DFT results

Task: estimate the PBE result for Ge₂InTaO₆ [P4/mmm] (remark: without LO-TO splitting).
Answer: highest Γ-point phonon frequency 780 cm⁻¹